Computed values

* porous organosilicate glass (SiCOH) with a CH3:Si ratio of 2:3 (Si$_{27}$C$_{18}$O$_{45}$H$_{54}$ model), reaction Si-CH3 + H2O → Si-OH + CH4 of one molecule with one Si-CH3 bond, scissile bond of 1.84 Å chosen to give a low-energy transition structure, attacked Si center bearing 3 O and 1 C, departing C bearing 3 H and 1 Si, angled 110°, 111° and 111° from that bond: rev-vdW-DF2 on r2SCAN+rVV10 geometries (remark: not checked against measurements; the glass is a bond-switching model; includes a lasting rearrangement of the glass) energy of the molecule beside the bond before it reacts (relative to the free gas and the empty glass) -0.28 eV